PBE0-D3(BJ)//ωB97X-D3(BJ) predicts that dissociative ionization of gaseous Se(SiH3)2 to Se(SiH3)⁺ + SiH3 + 2e⁻ by electron impact (remark: not checked against measurements) has a thermochemical threshold Eth(0 K) of 12.29 eV.
CCSD(T)//ωB97X-D3(BJ) predicts that the gas-phase dissociative electron attachment e⁻ + In(allyl) → In⁻ + allyl (remark: not checked against measurements; a structure keeps a stray imaginary mode; an atom's spin-orbit lowering may be too small) has a thermochemical threshold Eth(0 K) of 1.61 eV.
PBE0-D3(BJ)//ωB97X-D3(BJ) gives the gas-phase dissociative ionization e⁻ + Ru(allyl)2(CO)2 → Ru(allyl)(CO)2 + allyl⁺ + 2 e⁻ (remark: not checked against measurements) a thermochemical threshold Eth(0 K) of 10.47 eV.
r2SCAN-D4//ωB97X-D3(BJ) gives the gas-phase dissociative electron attachment e⁻ + SiPh → Si⁻ + Ph (remark: not checked against measurements) a thermochemical threshold Eth(0 K) of 1.86 eV.